HISS + one-dimensional multiphonon theory with HSE06 coupling predicts that tungsten on the hafnium site (W<sub>Hf</sub>) in monoclinic HfO<sub>2</sub> (net spin 2 μB at charge -2 and 1 μB at charge -3, in a metastable form at charge -3) (remark: one charge is never the lowest (negative U); the same atoms are lower as another defect; such values missed their lab check badly, and real capture can be far faster) has a σ<sub>n</sub>(T = 300 K) for direct multiphonon capture of an electron at a defect of charge -2 of 1.5e-22 cm².

HSE06 + one-dimensional multiphonon theory gives the hydrogen-carbon pair (H<sub>i</sub>–C<sub>Si</sub>) in β-N<sub>4</sub>Si<sub>3</sub> (P6<sub>3</sub>/m) (net spin 0 μB at charge +1 and 1 μB at charge 0) (remark: one charge is never the lowest (negative U); one vibration describes it poorly; such values missed their lab check badly, and real capture can be far faster) a hole capture cross section by direct multiphonon emission at 300 K for the defect in charge state 0 of 2.4e-21 cm², a hole capture cross section by direct multiphonon emission at 150 K for the defect in charge state 0 of 3.2e-21 cm², a hole capture cross section by direct multiphonon emission at 450 K for the defect in charge state 0 of 2.6e-21 cm², a direct multiphonon rate coefficient for hole capture at T = 300 K into the defect with initial charge q = 0 of 2.8e-14 cm³/s and an apparent activation energy E<sub>σ</sub> for hole capture at charge 0, from the cross-section near 300 K of 0.00 eV.

r2SCAN + one-dimensional multiphonon theory with HSE06 coupling predicts that B on Si's site next to a vacancy of C in 4H-SiC (P63mc) (on the hexagonal site of C and the quasi-cubic site of Si, net spin 0 μB at charge +1 and 1 μB at charge 0, in a metastable form at charge +1) (remark: other routes probably dominate; such values missed their lab check badly, and real capture can be far faster) has a σ<sub>n</sub>(T = 300 K) for direct multiphonon capture of an electron at a defect of charge +1 of 1.1e-14 cm² and a hole capture cross section by direct multiphonon emission at 300 K for the defect in charge state 0 of 1e-22 cm².

HISS + one-dimensional multiphonon theory with HSE06 coupling predicts that interstitial rhodium (Rh<sub>i</sub>) in wurtzite GaN (P6<sub>3</sub>mc) (net spin 2 μB at charge +1 and 1 μB at charge 0) (remark: one vibration describes it poorly; other routes probably dominate; such values missed their lab check badly, and real capture can be far faster) has a σ<sub>n</sub>(T = 300 K) for direct multiphonon capture of an electron at a defect of charge +1 of 7.2e-14 cm².